First-principles data

We ran optB88-vdW//rev-vdW-DF2 on the reaction SiH2* → SiH* + H* on Co/Si-terminated CoSi(100) precovered with 12.8 Si per nm² (1.17 nm² cell) (remark: the same calculation in rev-vdW-DF2 missed its lab check on clean surfaces' barriers; the surface itself rearranges; the layer rearranges into a higher form than its reference, and a lower one may exist) and found that its Ea,rev (from separately adsorbed products) is 0.50 eV.

We ran scalar-relativistic CCSD(T) on a neutral Cs atom interacting with a neutral Ta atom in vacuum (lowest-lying state found, unrestricted orbitals) (remark: less sure, as one determinant describes the pair poorly; unlike r2SCAN's) and found that its net unpaired electron count at an internuclear distance of 2.2 Å is 4.

We ran harmonic transition-state theory on rev-vdW-DF2 on CCHCHCC(a) → CHCHCC(a) + C(a), CoAl(110), Al/Co termination (remark: this method missed its lab check on barriers) and found that its log10 k_fwd (s⁻¹) at 200 °C is -4.9, its log10 k_fwd (s⁻¹) at 300 °C is -1.9, its log10 k_fwd (s⁻¹) at 400 °C is 0.1 and its common logarithm of the rate constant of the back reaction in s⁻¹ per site, at 300 °C and unit coverages is 4.2.

When the reaction O-[C3H9Si]* + RuCpEt(CO)2 → O-Ru(C5H5)(CO)2* + [C3H9Si]Et (RuCpEt(CO)2 = dicarbonyl(cyclopentadienyl)(ethyl)ruthenium) at a full inhibitor layer of (dimethylamino)trimethylsilane (bound by SiMe3(NMe2) + H* → SiC3H9* + C2H7N; 2.8 per nm²) on non-crystalline SiO2 with 4.1 surface OH groups per square nanometer (1.45 nm² surface unit cell) is calculated with HSE06-D3(BJ)//r2SCAN+rVV10 (remark: not checked against measurements; from a constrained structure, not a true saddle; one patch of a glass that a learned potential made; the slab has a lower form), the ETS relative to the separated reactants is 3.45 eV and the ETS − EIS, with the adsorbed state as initial state (IS) is 4.07 eV.